Calculated properties

When barium at the hafnium position (BaHf) in baddeleyite-type HfO2 (net magnetization 1 μB (q = +1), 0 μB (q = 0)) is calculated with DFT-r2SCAN (remark: from an extrapolated curve; such barriers missed their lab check, and real ones can be far lower), the classical electron-capture energy barrier from the crossing of the configuration-coordinate curves, initial charge +1 is 1.65 eV.